Formula  Space group  System  Functional  Remark  Result
HfSiO4  I41/amd  Si on Hf's site, net spin 2 μB at charge +2 and 1 μB at charge +1  DFT-HSE06  the same atoms are lower as another defect; a real capture probably passes through an excited state; such barriers missed their lab check, and real ones can be far lower  classical capture barrier from the configuration-coordinate curves (hole capture at charge +1) 0.09 eV; Marcus capture barrier (hole capture at charge +1) 0.09 eV
non-crystalline In–Ga–Zn oxide with [In]:[Ga]:[Zn] = 2:3:1  -  O atom (bonded to 2 In, 1 Ga and 1 Zn; 2.90 Å from the defect) at interstitial H (charge -1; as H on metal; nearest metals In at 1.8 Å, Ga at 1.9 Å, In at 2.5 Å, Zn at 2.6 Å and In at 3.2 Å)  LAK on r²SCAN geometries  such values missed their lab check; a learned potential made the glass; usually not the lowest form at this charge; the sign means little, as η is near 1  quadrupole coupling C_Q of ¹⁷O 2.69 MHz
free-standing HfO$_{2}$ slab (parent phase: monoclinic P21/c, orientation: (-111), cation layers: 6)  -  bare slab, 1 Mg_Hf + 1 V_O per 44 Å² cell, Mg in the 2nd cation layer  one-shot HSE06 on r²SCAN+rVV10 orbitals and geometries  not checked against measurements; includes a move of the O vacancy to the surface; the k-mesh can miss a band edge  ionisation energy (face near the dopants) 6.84 eV; electron affinity (face near the dopants) 1.70 eV
α-GaN  -  Mn$_\text{Ga}$-Be$_\text{i}$ pair, charge +2, Cs symmetry, local vibrational mode: the 3rd highest of 7, mostly of atoms other than the defect's Be, in a phonon gap  PBEsol at r²SCAN's lattice  its lab check passed, but had no case like this  harmonic wavenumber 495 cm-1
HfO$_{2}$/Si(001) interface  -  added O atom (bonded to 1 H at 0.99 Å and 1 Si at 1.64 Å with an angle of 115°; 0.8 Å into the amorphous HfO2 from the interface) at a Si dangling bond (backed by three Si) with added OH (charge 0; 0.5 Å into the amorphous HfO2 from the interface) in a stack  PBEsol ΔSCF on HSE06 geometries  atoms' shifts narrowly missed their lab check; one small model of the interface  core-level O 1s binding-energy shift (relative to the mean line inside the amorphous HfO2 without the defect) 0.62 eV; initial-state part of the O 1s shift (relative to the mean line inside the amorphous HfO2 without the defect) 0.22 eV; final-state (screening) part of the O 1s shift (relative to the mean line inside the amorphous HfO2 without the defect) 0.40 eV
reaction of MoO(OH)$_{2}$Cl$_{2}$ with H$_{2}$O to form MoO(OH)$_{3}$Cl and HCl in the gas phase  -  -  PBE0-D3(BJ)//ωB97X-D3(BJ)  the same calculation in ωB97M-V missed its lab check on transition metals' reaction enthalpies  reaction enthalpy at 298 K 22.2 kJ/mol
hydroxylated monoclinic HfO$_{2}$(-111) slab carrying 2.3 bridging and 2.3 terminal OH groups per square nanometer  -  band of the O-H stretch of hydrogen-bonded OH bonded to two Hf (the lower in wavenumber of 2 such; one mode per cell) at the reacting site after the step O-H* + O-Hf(OH)3* → (O)2Hf(OH)2* + H2O (earlier: HfCl4 binds at O-H and loses Cl as HCl, then H2O replaces the grafted group's Cl with OH, releasing HCl (three times)), cell area 1.3 nm²  r²SCAN+rVV10  not checked against measurements; the product may have lower forms  infrared intensity (per cell, field normal to the surface) 28 km/mol
interstitial H in amorphous In-Ga oxide (In:Ga = 1:2)  -  180-atom sample no. 5  r²SCAN + transition-state theory  a learned potential made the glass; the activation energy is too high, to judge by measurements  log10 of the diffusivity's Arrhenius prefactor in cm²/s (charge +1, 100 to 400 °C) -0.7
CoSi$_{2}$  No. 225  point defect P$_\text{i}$, kick-out configuration with P on the Co site, in equilibrium with 1 bar PH$_{3}$ and 1 bar H$_{2}$, provided no compound precipitates  r²SCAN+rVV10 on rescaled r²SCAN geometries  not checked against measurements  log10 of the solubility in P atoms per host atom (100 °C) -11.2; log10 of the solubility in P atoms per host atom (400 °C) -5.7; log10 of the solubility in P atoms per host atom (800 °C) -3.0
alpha-Ge  -  Sn$_\text{Ge}$-H$_\text{i}$ pair, at the measured lattice, charge 0, spin 1/2, about C3v symmetry, nucleus: H with 1 Ge at 1.64 Å, part of the defect, 4.48 Å from the atom with the most spin  DD-PBE0 on HSE06 geometries  this charge is never the stable one; sensitive to the k-mesh  isotropic ¹H hyperfine coupling a 267 MHz; axial ¹H hyperfine coupling b (A∥ = a + 2b) -0.14 MHz; net spin on the atom (in its Voronoi cell) 0.135 electrons
V_O near the a-La$_{2}$O$_{3}$/a-SiO$_{2}$ interface  -  a-La$_{2}$O$_{3}$, 2.4 Å from interface 1, 3-La-bonded site, E$_{F}$ at a-La$_{2}$O$_{3}$ VBM, chemical potential from the O$_{2}$ molecule  HISS  one site in one model; not checked against measurements  formation energy (charge +1) 1.47 eV; formation energy (charge 0) 5.85 eV; formation energy (charge -1) 10.70 eV
fourth transition state in the aqueous cleavage of the Ge-O bond of Ge(OH)3-OSiH3 (a cluster model of SiGe's oxide) by oxalic acid  -  3 further explicit waters, etchant at 1 mol/L, associative path; at this point: H transfer  ωB97M-V/SMD//B3LYP-D4  -  Ge-O Wiberg bond order (bond to the leaving group) 0.64; intrinsic atomic orbital charge on the central Ge 1.71 e; intrinsic atomic orbital charge on the leaving O -1.00 e
diamond cubic Si  No. 227  Sn$_\text{Si}$-Cu$_\text{i}$ pair, q = 0, S = 1/2, approximately C_2v symmetry  DFT-HSE06  probably depends on the cell's size  net spin on all the Cu atoms 0.10 electrons; net spin on all the Si atoms 0.89 electrons; net spin on all the Sn atoms 0.01 electrons
non-crystalline In–Ga–Zn oxide with [In]:[Ga]:[Zn] = 1:4:1  -  Ga atom (bonded to 5 O; 3.41 Å from the defect) at an O vacancy (charge 0; the missing O was bonded to 1 In and 2 Ga; nearest metals Ga at 1.8 Å, In at 1.8 Å, Ga at 2.6 Å, Ga at 3.3 Å and Ga at 3.3 Å)  HSE06 on r²SCAN geometries  such values missed their lab check; a learned potential made the glass; the sign means little, as η is near 1  quadrupole coupling C_Q of ⁷¹Ga 18.6 MHz
amorphous In-Ga-Zn oxide (In:Ga:Zn = 1:2:1)  -  O atom (bonded to 2 In, 1 Ga and 1 Zn; 2.87 Å from the defect) at interstitial H (charge +1; as a hydroxyl; nearest metals Ga at 2.3 Å, Ga at 2.6 Å, In at 2.7 Å, Ga at 2.8 Å and In at 3.0 Å)  DFT-r2SCAN  such values missed their lab check; a learned potential made the glass  quadrupole coupling C_Q of ¹⁷O -3.52 MHz; field-gradient asymmetry η 0.27
Y diffusion along the Rh(111)/Ti-terminated TiN(111) coincidence interface  -  16:13 heterointerface supercell, azimuthal angle 13.9°, misfit strain of -0.4% and -0.4% accommodated in TiN  DFT-PBEsol  the same calculation in r2SCAN missed its lab check; an idealized interface  activation energy including any defect formation (along [-101]) 3.14 eV; activation energy including any defect formation (along [1-21]) 3.14 eV; activation energy in the easiest direction minus the bulk's -0.33 eV; activation energy in the easiest direction minus the bulk's, plus the segregation energy -0.62 eV